First-principles data

Within HSE06 hybrid DFT, near-interfacial V_O defect containing 2 added F atoms, a-SiO2 on a-InGaZnO4 (d_int = 2.2 Å (in a-InGaZnO4, from interface #1)) (remark: one site in one model; not checked against measurements) is found to have a binding energy of 2 F relative to free atoms (positive = bound), in charge state 0 before and after of 9.12 eV and a binding energy of 2 F relative to free atoms (positive = bound), with the Fermi level at the conduction band minimum of amorphous InGaZnO4 of 9.12 eV.

Within r2SCAN meta-GGA, near-interfacial V_O defect containing 2 added F atoms, a-Al2O3 on a-In3GaZn2O8 (d_int = 0.4 Å (in a-Al2O3, from interface #2)) (remark: one site in one model; a nearby site is lower; a lower state of another sort isn't counted; includes a wider rearrangement of the stack; a lower structure may be missing; not checked against measurements) is found to have an Eb relative to 2 free F atoms (positive if bound), EF at the VBM of a-In3GaZn2O8 of 7.38 eV, an energy released on binding 2 free F atoms, for EF at mid-gap of amorphous In3GaZn2O8 of 8.56 eV and a binding energy of 2 F relative to free atoms (positive = bound), with the Fermi level at the conduction band minimum of amorphous In3GaZn2O8 of 9.74 eV.

near-interfacial V_O defect containing 2 added F atoms, a-HfO2 on a-InGa3Zn2O8 (d_int = 0.7 Å (in a-InGa3Zn2O8, from interface #1)) was studied in HISS (remark: one site in one model; not checked against measurements), where its binding energy of 2 F relative to free atoms (positive = bound), in charge state 0 before and after equals 9.37 eV and its binding energy of 2 F relative to free atoms (positive = bound), with the Fermi level at the conduction band minimum of amorphous InGa3Zn2O8 equals 9.37 eV.

near-interfacial V_O defect containing 2 added F atoms, a-HfO2 on a-In2O3 (d_int = 2.0 Å (in a-HfO2, from interface #1)) was studied in r2SCAN meta-GGA (remark: one site in one model; a lower structure may be missing; not checked against measurements), where its Eb relative to 2 free F atoms (positive if bound), EF at the VBM of a-In2O3 equals 6.75 eV, its energy released on binding 2 free F atoms, for EF at mid-gap of amorphous In2O3 equals 7.62 eV and its binding energy of 2 F relative to free atoms (positive = bound), with the Fermi level at the conduction band minimum of amorphous In2O3 equals 8.74 eV.